- LaPt5Al2 (I4/mmm, no. 139): r2SCAN density 14.58 g/cm^3, decomposition energy ΔEd (compound minus competing phases) 56 meV per atom, E_coh per atom 5.99 eV/atom, DOS at the Fermi level 0.27 per eV per atom